r²SCAN+rVV10 predicts that the reaction Ge-O-H* + ZnEt2 → Ge-O-ZnEt* + C2H6 (next cycle's ligand exchange; following O-H* + GeCl4 → O-GeCl3* + HCl and then O-GeCl3* + H2O → O-GeCl2(OH)* + HCl and then O-GeCl2(OH)* + H2O → O-GeCl(OH)2* + HCl and then O-GeCl(OH)2* + H2O → O-Ge(OH)3* + HCl; the grafted Ge is bonded to one O of the surface) on α-cristobalite SiO2(101) with 4.9 single silanols per nm² (1.63 nm² cell) (remark: other bonds change too) has an energy of the slab's highest occupied state with respect to vacuum after reaction and desorption of any gaseous byproduct of -6.50 eV, a lowest unoccupied orbital energy of the slab on the vacuum scale after the step, once any gaseous product has left of -1.86 eV and a Δμ_⊥ per cell after the step vs. the surface before it (positive outward, any gas product removed) of 0.06 e Å.